DFT results

r²SCAN run on rhombohedral Ca3AuRuO6 (No. 167) finished: mass per unit volume = 6.06 g/cc, cohesive energy per atom = 5.06 eV per atom
r²SCAN run on stannite copper magnesium tin selenide finished: mass per unit volume = 5.07 g/cc, decomposition energy (negative if stable) = 18 meV atom⁻¹, cohesive energy per atom = 3.47 eV per atom; vs observed: density 5.188 g/cm³ (tetragonal, directly measured density)
r²SCAN+rVV10 run on monoclinic V3O2F4 (No. 5) finished: mass per unit volume = 4.31 g/cc, decomposition energy (negative if stable) = 0 meV atom⁻¹, cohesive energy per atom = 5.69 eV per atom, N(EF) = 0.11 per eV per atom
GGA-PBE run on orthorhombic LaVON2 (No. 63) finished: mass per unit volume = 4.87 g/cc, decomposition energy (negative if stable) = 121 meV atom⁻¹, cohesive energy per atom = 6.36 eV per atom
r²SCAN run on monoclinic CsFeO(SO4) (No. 4) finished: mass per unit volume = 3.28 g/cc, decomposition energy (negative if stable) = 41 meV atom⁻¹, cohesive energy per atom = 4.57 eV per atom
r²SCAN+U run on monoclinic bismuth chromite finished: mass per unit volume = 8.62 g/cc, decomposition energy (negative if stable) = 20 meV atom⁻¹; vs observed: density 8.715 g/cm³ (perovskite, from unit-cell volume)
r²SCAN run on LiMg3Mn2Te6 (P-4m2) finished: mass per unit volume = 4.07 g/cc, decomposition energy (negative if stable) = 63 meV atom⁻¹, cohesive energy per atom = 3.05 eV per atom, N(EF) = 0.23 per eV per atom
r²SCAN run on cubic Rb2LiAlF6 (No. 225) finished: mass per unit volume = 4.02 g/cc, decomposition energy (negative if stable) = 20 meV atom⁻¹, cohesive energy per atom = 4.64 eV per atom
r²SCAN run on pyrite-type platinum dibismuthide finished: mass per unit volume = 13.13 g/cc, decomposition energy (negative if stable) = 11 meV atom⁻¹, cohesive energy per atom = 3.68 eV per atom, N(EF) = 0.277 per eV per atom; vs observed: density 13.526 g/cm³ (pyrite, 298 K)
r²SCAN+U run on monoclinic MoSi2O5(AsO4) (No. 14) finished: mass per unit volume = 3.65 g/cc
r²SCAN run on α-calcium silicon nitride finished: mass per unit volume = 3.33 g/cc, decomposition energy (negative if stable) = -51 meV atom⁻¹, cohesive energy per atom = 5.51 eV per atom
r²SCAN run on Pt6Ge (P4/mmm), no spin finished: mass per unit volume = 18.55 g/cc, cohesive energy per atom = 5.58 eV per atom, N(EF) = 0.75 per eV per atom
r²SCAN+rVV10 run on Na2CeAs2 (P-3m1) finished: mass per unit volume = 4.40 g/cc, decomposition energy (negative if stable) = 44 meV atom⁻¹, cohesive energy per atom = 3.51 eV per atom
r²SCAN run on orthorhombic SrAuIn (No. 62) finished: mass per unit volume = 8.41 g/cc, decomposition energy (negative if stable) = -39 meV atom⁻¹, cohesive energy per atom = 3.28 eV per atom, N(EF) = 0.40 per eV per atom
r²SCAN run on Li2Sr6Cr2ON8 (P-1) finished: mass per unit volume = 4.48 g/cc, decomposition energy (negative if stable) = -9 meV atom⁻¹, cohesive energy per atom = 4.51 eV per atom
r²SCAN+U run on rhombohedral Y3ScO6 (No. 148) finished: mass per unit volume = 4.80 g/cc